DFT results

Within HSE06, BaSrHgSi in F-43m is found to have a theoretical minimum vertical band gap of 0.632 eV. Within HSE06+D3(BJ), HfTe in P4/nmm (remark: doubtful: it relaxed to a cell whose proportions differ from the given one's by over 8%) is found to have an average volume per atom of 22.1 Å3/atom. Within PET-OMat-S+D3(BJ) (machine-learned potential), WMo3S4Se2Te2 in P3m1 (P3m1-type order, 4% pairs of dissimilar atoms) is found to have an average volume per atom of 19.5 Å3/atom. AlInBi4Se8 in P2/m (uniaxial [100] strain of +1%) was studied in CHGNet 0.3.0 (machine-learned potential), where its average volume per atom equals 27.2 Å3/atom. WMnFeGa in P-42m was studied in MACE-MPA-0 (machine-learned potential), where its heat of formation equals -0.05 eV/atom. Within HLE16, CsSrBi in P4/nmm is found to have a hole effective mass (harmonic mean over directions) of 1.608 m0 and a median of the optical transition energies of 3.629 eV. Li2HgSiSe4 in Aem2 was studied in PBEsol, where its hole effective mass (harmonic mean over directions) equals 0.893 m0, its polycrystalline shear modulus in the Voigt-Reuss-Hill approximation equals 13.19 GPa, its E_VRH equals 35.09 GPa, its ω_max(Γ) of the simulation cell equals 437.9 1/cm, its energy relative to the ordered I-42m structure equals 3.283 meV/atom and its Poisson's ratio νH in the Hill approximation equals 0.330. RhSeBr in P3m1 was studied in LDA, where its stiffness matrix element C33 equals 30.16 GPa, its stiffness matrix element C44 equals 12.54 GPa and its Poisson's ratio νH in the Hill approximation equals 0.286. Within PBEsol, HgZn6Se7 in R3m is found to have a heat of formation of -0.59 eV/atom. Within OFR2, PdAuCu3 in C2/c is found to have a theoretical band gap of 0.00 eV. RhSn in C2/m was studied in LDA, where its density of states N(E) averaged over approximately EF ± 0.2 eV equals 0.277 states/eV per atom and its average Fermi velocity equals 4.315 10⁵ m/s. CsCl-type InSe in Pm-3m was studied in HSE06, where its density of states N(E) averaged over approximately EF ± 0.2 eV equals 0.236 states/eV per atom and its average Fermi velocity equals 11.54 10⁵ m/s.